DFT results

alpha-ZrSi(010), 3.8 Å thick film by PBEsol -> surface energy per unit area 2.11 J/m2
4H-Ag(0001), 7.0 Å thick film by PW91 -> E_vac − E_F 4.54 eV; vs measured: Ag (phase not stated): work function 4.46 eV (average of literature values)
Ge2N2O (Imm2) by B3LYP -> computed VBM–CBM gap 4.20 eV
TiS3 (P21/m), sheet, 1 layer by HSEsol -> electron affinity (EA) 4.78 eV
RhCu(11-20) (P-6m2), 4.0 Å thick film by LDA -> electronic density of states near the Fermi level (within about 0.2 eV) 1.431 states/eV per atom
B1 PbTe by HSE06 -> computed smallest direct gap 1.011 eV; vs measured: smallest direct gap 0.32 eV (rocksalt, 300 K)
HfMoN2 (P-6m2), (11-20) surface, 7.3 Å film by r²SCAN -> electronic density of states near the Fermi level (within about 0.2 eV) 0.327 states/eV per atom
InAl2GaO6 (R3) by LDA (remark: doubtful: it includes the strain energy of another functional's geometry) -> InAl3O6–InGa3O6 mixing energy (R3 endmembers as reference) 13.56 meV atom⁻¹